GGA-PBEsol predicts that SnSiO4 (I41md, tetragonal) (in the SiGeO4 lattice) has a calculated E_g (direct) of 4.280 eV.

PBEsol+D3(BJ) gives Li4GeCO6 (C2) a calculated E_g (direct) of 4.369 eV.

GW (G0W0@PBEsol) gives Zn2SnSiO6 (R3, rhombohedral) a calculated E_g (direct) of 3.501 eV.

PBEsol+U gives hafnium titanate (P21/m, monoclinic) a calculated E_g (direct) of 3.351 eV.

GW (G0W0@PBE) gives tetragonal lead titanate (biaxial ε_∥ = -1%, (110) plane) a calculated E_g (direct) of 3.855 eV.

rev-vdW-DF2 gives Ca3SiS (P3m1) a calculated E_g (direct) of 0.765 eV.

GGA-PBEsol predicts that Y2Sc2GaN5 (C2/m, monoclinic) has a calculated E_g (direct) of 1.193 eV.

revTPSS predicts that PbZrO3 (Pm-3m) (at 5 GPa) has a calculated E_g (direct) of 2.392 eV.